DFT results

When a Hf atom (bonded to 7 O at 2.05 to 2.81 Å and 1 N at 2.82 Å; bonded to the added O; 2.8 Å into the amorphous HfO2 from the electrode's outer plane) at interstitial O (1.7 Å into the amorphous HfO2 from the electrode's outer plane) in a stack of amorphous HfO2 capacitor with TiN(001) electrodes is calculated with PBEsol ΔSCF on r2SCAN geometries (remark: atoms' shifts narrowly missed their lab check; one small model of the interface; the stack has a lower, rebuilt form; includes a wider rearrangement of the stack; atoms move off their sites; the oxide's binding energies are probably too high), the Hf 4f binding-energy shift from gaseous HfF4 (Fermi-level reference for the solid, vacuum-level reference for the gas) is -8.07 eV.
When Ta(NMe2)5 adsorbed on Si(111), with one CH3 on each top Si atom (coverage 0.87 per nm², intact) is calculated with r2SCAN+rVV10 in VASP (remark: not checked against measurements), the E_slab+ads − E_slab − E_ads,free is -0.64 eV.
When an O atom (bonded to 4 Al at 1.77 to 2.02 Å; 2.7 Å into the amorphous Al2O3 from the SiO2/Al2O3 interface nearest the channel's lower face) in a stack of Al2O3/SiO2/Si(001) is calculated with HSE06 ΔSCF (remark: atoms' shifts narrowly missed their lab check; one small model of the interface; includes this model's interface dipole), the O 1s photoelectron peak shift in binding energy, zeroed at the mean line within the amorphous SiO2 film on the channel's upper side is -0.32 eV.
When the gas-phase dissociation NEtMe → C2H5 + NMe (parent molecule: ethylmethylaminyl radical) is calculated with PBE0-D3(BJ)//ωB97X-D3(BJ) (remark: not checked against measurements), the bond dissociation energy D_0 is 3.04 eV.
When the Si adatom on Pd/Si-terminated Fe2P-type Pd2Si(0001) (ideal cut, lowest-energy termination) is calculated with RPBE + transition-state theory with r2SCAN vibrations (remark: the same calculation in r2SCAN missed its lab check on pure metals' adatoms; the vibrations may not be converged with the k-points; the crystal distorts easily, so it may depend on the cell; may be far off, as the crystal is nearly unstable), the log10 of the defect diffusion coefficient in cm²/s at 300 °C is -9.9, the lg(δD) for surface mass transport, δD in cm³/s, T = 100 °C, stoichiometric crystal is -31.8, the lg(δD) for surface mass transport, δD in cm³/s, T = 300 °C, stoichiometric crystal is -24.0 and the lg(δD) for surface mass transport, δD in cm³/s, T = 400 °C, stoichiometric crystal is -21.9.
When a free-standing (112) film of 6 cation layers cut from anatase (I41/amd) TiO2 (with 3 HF taken up on each face per 29 Å² cell) is calculated with r2SCAN+rVV10 (remark: not checked against measurements), the percent change in the distance between cation planes 1 and 2 with respect to the bulk (counting inward from each surface and averaging the two) is 0.1 %, the percent change in the distance between cation planes 2 and 3 with respect to the bulk (counting inward from each surface and averaging the two) is 0.4 % and the percent change in the distance between cation planes 3 and 4 with respect to the bulk (counting inward from each surface and averaging the two) is 0.1 %.
When gaseous GeEt3⁻ (singlet, anion of: triethylgermanium) is calculated with ωB97X-D3(BJ), the ZPE is 5.269 eV.
When a Ga atom (bonded to 5 O at 1.89 to 2.04 Å) (the higher in coupling of 2 such) in a-Ga2O3 (pristine structure from quench run 3) is calculated with r²SCAN (remark: such values missed their lab check; a learned potential made the glass), the ⁷¹Ga C_Q is 22.3 MHz and the electric-field-gradient (EFG) asymmetry η is 0.10.
When near-interfacial nitrogen vacancy in the Al2O3/Al0.25Ga0.75N(0001) system (6.1-Å depth in Al0.25Ga0.75N relative to interface 2, (000-1) (N-polar) Al0.25Ga0.75N face adjoining Al2O3, bonded to 1 Al plus 3 Ga atoms) is calculated with HSE06 (remark: one site in one model; this method missed its lab check; includes rebonding), the ε_vert(0→-1) − E_VBM(Al0.25Ga0.75N) is 4.33 eV, the E(q = -1, geometry of q = 0) − E(q = -1, relaxed geometry) is 0.79 eV, the ε_vert(-1→0) − E_VBM(Al0.25Ga0.75N) is 2.73 eV, the E(q = 0, geometry of q = -1) − E(q = 0, relaxed geometry) is 0.80 eV and the 1D configuration coordinate offset ΔQ, charge states 0/-1 is 6.3 amu^½ Å.
When the aqueous [NbCl6]⁻ ion (six-coordinate octahedral, total spin 0) is calculated with ωB97M-V/SMD//B3LYP-D4 with 12 explicit outer waters, the total outer-water charge (IAO) is -0.07 e.
We ran rev-vdW-DF2//r2SCAN+rVV10 on tetrakis(dimethylamido)zirconium adsorbed on a full inhibitor layer of bis(dimethylamino)dimethylsilane (bound by SiMe2(NMe2)2 + H* → SiC4H12N* + C2H7N; 2.1 per nm²), less one molecule per cell, on a-SiO2 with an OH site density of 4.1 sites/nm² (in-plane cell area 1.45 nm²) (remark: not checked against measurements; one patch of a glass that a learned potential made; the reference layer relaxed to a lower form; the slab has a lower form) and found that its energy change on adsorption of the intact molecule (negative if bound) is -0.69 eV.
We ran r2SCAN ΔSCF on substitutional silicon on the hafnium site in baddeleyite-type HfO2 (charge 0, atom: O with 3 Hf at 2.06 to 2.16 Å, 2.8 Å from the defect) (remark: such values missed their lab check) and found that its O 1s core-level shift relative to the same site in the perfect crystal is -0.79 eV, its ΔE_B(O 1s) relative to the perfect-crystal O site average is -0.55 eV, its initial-state O 1s binding-energy shift with respect to the corresponding site in the pristine crystal is -0.70 eV and its final-state term of the O 1s CLS (referenced to the equivalent site in the defect-free bulk) is -0.09 eV.
We ran rev-vdW-DF2//r2SCAN+rVV10 on the reaction N-H* + Mo(NMe2)4 → N-Mo(NMe2)3* + HNMe2 (Mo(NMe2)4 = tetrakis(dimethylamido)molybdenum) at a full inhibitor layer of acetic acid (bound by AcOH + NH2* → C2H3O2* + NH3; 4.3 per nm²) on amorphous Si3N4 surface with 4.3 NH2 nm⁻² and 4.3 NH nm⁻² (in-plane cell area 1.16 nm²) (remark: not checked against measurements; its edge-sharing tetrahedra may be unusually reactive; its electronic state is in doubt; one patch of a glass that a learned potential made; the slab has a lower form) and found that its reaction energy from the separated reactants to the adsorbed products is 0.98 eV and its reaction energy to the fully separated products, referenced to the separated reactants is 0.71 eV.
We ran LAK on r2SCAN geometries on the metal with the most spin at an O vacancy (charge +1) in a-In-Ga-O (cation ratio In:Ga = 1:5) (remark: not checked against measurements; a learned potential made the glass; the isotropic part lacks core polarization; such forms are almost never the stable ones; some sites may ionize in a larger cell; some sites aren't minima in HSE06) and found that its isotropic ⁶⁹Ga hyperfine coupling (mean over 21 sites where that is Ga) is 2146 MHz, its isotropic ⁶⁹Ga hyperfine coupling (lowest of 21 sites where that is Ga) is 1114 MHz, its isotropic ⁶⁹Ga hyperfine coupling (highest of 21 sites where that is Ga) is 4158 MHz, its scatter (1σ) of the isotropic ⁶⁹Ga hyperfine coupling (over 21 sites where that is Ga) is 862 MHz, its isotropic ⁶⁹Ga hyperfine coupling (mean over the 18 sites where it's bonded to 3 O) is 2230 MHz and its isotropic ⁶⁹Ga hyperfine coupling (mean over the 3 sites where it's bonded to 4 O) is 1643 MHz.
When (2,4-dimethylpentadienyl)(ethylcyclopentadienyl)ruthenium adsorbed on a full inhibitor layer of (dimethylamino)trimethylsilane (bound by SiMe3(NMe2) → SiC5H14N* + ½ H2; 1.9 per nm²), less one molecule per cell, on bare Ru(0001) (1.57 nm² cell) is calculated with rev-vdW-DF2//r2SCAN+rVV10 (remark: not checked against measurements), the energy change on adsorption of the intact molecule (negative if bound) is -1.10 eV.
We ran RPBE//rev-vdW-DF2 on SiCl adsorbed on Mo(110) (remark: the same calculation in rev-vdW-DF2 missed its lab check; some starts fell apart, so it may be short-lived) and found that its reaction energy to form it from the gases SiH4, HCl and H2 is -2.03 eV.
We ran ωB97M-V/SMD//B3LYP-D4 on the fifth transition state in the aqueous cleavage of the Si-N bond of Si(NH2)2(OH)-NHSiH3 (a cluster model of silicon nitride) by HF (3 further explicit waters, etchant at 1 mol/L, associative path; at this point: H transfer) and found that its bond order (Wiberg) of the Si–N linkage to the departing fragment is 0.51, its IAO net charge q(Si) of the central atom is 1.80 e and its charge of the departing N atom in the intrinsic atomic orbital basis is -1.03 e.
When substitutional arsenic on the nitrogen site in AlN (charge +3, spin 1/2, about C1 symmetry, nucleus: Al with 4 N at 1.86 to 1.91 Å, 4.97 Å from the atom with the most spin) is calculated with HSE06 (remark: the isotropic part lacks core polarization), the principal ²⁷Al hyperfine coupling of smallest magnitude is 7.12 MHz, the intermediate-magnitude principal value of the ²⁷Al hyperfine tensor is 7.19 MHz and the aluminum-27 A-tensor principal value with the largest magnitude is 13.3 MHz.
When the gas-phase ion-pair dissociation e⁻ + Rh(O)H2 → Rh(O)H⁺ + H⁻ + e⁻ is calculated with r2SCAN-D4//ωB97X-D3(BJ) (remark: not checked against measurements), the 0 K thermochemical threshold energy is 10.93 eV.
When (Nb, N)-codoped Pbcn HfO2 with 12.5% of the cations replaced by Nb and 6.25% of the anions by N (cell and ions relaxed to zero stress, single Hf28Nb4O60N4 SQS cell) is calculated with r2SCAN+rVV10 (remark: not checked against measurements), the relative energy (polar Pca2_1 phase = 0) is 53.6 meV per formula unit.
When the gas-phase dissociative ionization e⁻ + NbCl4(SMe) → NbCl3(SMe)⁺ + Cl + 2 e⁻ is calculated with r2SCAN-D4//ωB97X-D3(BJ) (remark: not checked against measurements), the 0 K thermochemical threshold energy is 10.45 eV.
We ran PBE0-D3(BJ) on r2SCAN+rVV10 geometries on the reaction Al-O + HF → Al-F + H-O of one molecule with one Al-O bond in HfAl2O5 (amorphous) (mean value for 3 representative bonds) (remark: the same calculation in r2SCAN+rVV10 missed its lab check on reaction energies; a learned potential made the glass; the search is unsure in glasses with a metal; many such bonds gave no path; at some sites the attacked bond doesn't fully break) and found that its E(product) − E(empty glass) − E(free molecule) is -0.18 eV.
We ran HSE06 on r2SCAN geometries on an O atom (bonded to 1 In and 2 Ga; 2.47 Å from the defect) at interstitial H (charge +1; as a hydroxyl; nearest metals Ga at 2.4 Å, In at 2.6 Å, Ga at 2.9 Å, In at 3.0 Å and In at 3.2 Å) in amorphous In-Ga oxide (In:Ga = 1:1) (remark: such values missed their lab check; a learned potential made the glass) and found that its electric quadrupole coupling constant C_Q of the O-17 nucleus is 4.70 MHz.
When SrTiO3 perovskite with 1 W on Ti sites and 1 strontium vacancy per 4 f.u. (lowest-energy config. found, stress = 0, SG P1, pseudocubic a ≤ b ≤ c) is calculated with r2SCAN+rVV10 (remark: not checked against measurements; omits the quantum motion that keeps real SrTiO3 non-polar; includes local shifts around the defects), the average polar displacement of Ti along a is 0.022 Å, the mean Ti polar displacement along the b axis is 0.061 Å and the average polar shift of Ti in the c direction is 0.124 Å.